Calculated properties

Task: estimate the optB88-vdW result for Ba3 Ga1 O1 (Pm3̄m).
Answer: energy of formation -1.34 eV/atom

Task: estimate the HSE06 result for Co1 Mg3 Mn6 O16 (P3m1) (remark: not the ground state; doubtful: it includes the strain energy of another functional's geometry).
Answer: energy of mixing from Mg2Mn3O8 and Co2Mn3O8 in the P63mc structure -34.08 meV/atom